DFT results

* AgP2NbSe6 (No. 5): PBE+D3(BJ) formation energy from the elements -0.19 eV atom⁻¹
* BaPd2CSe (P4mm), +2% biaxial strain in the (100) plane: PBEsol V/N 19.2 Å³ per atom